Computed values

When O vacancy with 2 added H atoms near the amorphous SiO2/amorphous InGaZnO4 interface (a-InGaZnO4 side of interface 1, d = 1.3 Å) is calculated with DFT (r2SCAN) (remark: one site in one model; one charge is only metastable; the glass itself may hold the carrier; the passivant doesn't stay bonded at the defect; includes a wider rearrangement of the stack; an unsure charge correction; the same calculation in HSE06 missed its lab check), the trap energy ET − EV for the +4/+2 transition, with respect to the a-InGaZnO4 valence band is 1.61 eV.

We ran hybrid DFT (HSE06) on V_O with NH added, near the amorphous Al2O3/amorphous InGaZnO4 interface (a-InGaZnO4 side of interface 1, d = 2.4 Å) (remark: one site in one model; a metastable level; the glass itself may hold the carrier; this method missed its lab check) and found that its trap energy ET − EV for the +1/0 transition, with respect to the a-InGaZnO4 valence band is 0.91 eV.

We ran DFT (r2SCAN) on V_O near the a-HfO2/a-InGaZnO4 interface (interface 1, depth 6.4 Å into a-InGaZnO4, CN(Ga) = 1, CN(In) = 2, CN(Zn) = 1) (remark: one site in one model; a metastable level in HSE06; the glass itself may hold the carrier; the same calculation in HSE06 missed its lab check) and found that its trap energy ET − EV for the +1/0 transition, with respect to the a-InGaZnO4 valence band is 1.15 eV.